DFT results

Task: estimate the r²SCANh result for Al4 Ga2 O9 in P-3c1.
Answer: calculated minimum direct band gap 6.67 eV, density 4.93 g cm⁻³ and E_hull (compound itself excluded from the hull) 15 meV per atom

Task: estimate the HSE result for titanium orthosilicate (TiSiO4) in Cmmm.
Answer: maximum directional lattice thermal conductivity κ_lat at room temperature (BTE with HSE06 force constants) 35.65 W/mK

Task: estimate the Boltzmann equation in r²SCAN+rVV10, with Cd's mass set to 65.4 result for Ba1 Cd1 F1 Sb1 in P4/nmm (temperature: 300, mass of: Cd, mass: 65.4).
Answer: coherence fraction κ_C/(κ_P + κ_C) at room temperature from r2SCAN BTE calculations with one element's mass modified 3.25 %, r2SCAN BTE 4ph share of heat-carrying phonon scattering at room temperature with mass substitution on one element 8.2 %, mean free path Λ_50 at which the normalized cumulative κ_lat reaches 0.5 (r²SCAN BTE, one element's mass modified, T = 300 K) 18.5 nm, lattice thermal conductivity along the a axis at room temperature from the Boltzmann transport equation in r2SCAN with the atomic mass of one element changed 3.28 W/mK, r2SCAN lattice thermal conductivity κ_lat in the b direction at room temperature from the Boltzmann transport equation with one element's mass altered 3.28 W/mK and c-axis lattice thermal conductivity at room temperature from the Boltzmann transport equation in r2SCAN with the atomic mass of one element altered 2.05 W/mK

Task: estimate the r²SCAN result for CsCl-type TiRu.
Answer: modulus of rigidity 118 GPa and modulus of elasticity in tension 303 GPa